orthorhombic PdTe4 in Pmna, No. 53 / r2SCAN+rVV10 / total magnetic moment per atom 0.0 μ_B/atom
tetragonal Rb8IrSi45 in P-4m2, No. 115 / r²SCAN / mass density 3.17 g/cm³ / decomposition energy (negative if stable) 30 meV per atom / atomisation energy per atom 4.17 eV atom⁻¹ / density of states at the Fermi energy 0.24 per eV per atom
cubic TiSiO4 in F-43m, No. 216 / r²SCAN / volume per atom 20 A^3/atom
hexagonal La3TiSb5 in P63/mcm, No. 193, compare: elements / RPBE / V0 (RPBE) 28.79 A^3/atom / E_form (GGA-RPBE) -0.987 eV atom⁻¹